{"compound": "orthorhombic GaInRh2Zr2", "space_group": "Amm2, #38", "method": "AM05", "remark": "doubtful: it includes the strain energy of another functional's geometry", "energy of mixing ΔE_mix (reference states: ZrRhGa and ZrRhIn, both in space group P-6m2) [meV/atom]": 22.39}
{"compound": "Zr4Rh4In3Ga", "space_group": "Imm2", "method": "LAK", "remark": "doubtful: it includes the strain energy of another functional's geometry", "energy of mixing ΔE_mix (reference states: ZrRhGa and ZrRhIn, both in space group P-6m2) [meV/atom]": 5.194}